Computed values

## Hf2Sn3S4Se6 (space group No. 156), +1.5% biaxial strain parallel to (0001), zero out-of-plane strain
r2SCAN+D3(BJ) results
hole mass (harmonic mean over directions): 0.310 m_e
energy relative to the unstrained cell: 5.106 meV/atom
mean in-plane stress, positive in tension: 2.228 GPa